| formula | case | functional | remark | core-level In 3d binding-energy shift (relative to its element's mean in the defect-free film) [eV] |
|---|---|---|---|---|
| amorphous 1:3:2 indium-gallium-zinc oxide | In atom (with a share of the trapped electrons; neighbours O at 2.23, 2.37, 2.50 and 2.50 Å; nearest metal Zn at 2.98 Å; 2.7 Å from the defect) at interstitial H (charge -1; as a hydroxyl; nearest metals Zn at 2.5 Å, In at 2.7 Å, Ga at 2.8 Å, In at 2.8 Å and In at 3.0 Å) | LAK ΔSCF on r2SCAN geometries | not checked against measurements; a learned potential made the glass; metals trap two of the electrons, and in HSE06 such forms are almost never as stable as charge +1; includes a lasting rearrangement of the glass; without the cell's charged background, about 0.2 eV higher per unit of positive charge | -0.23 |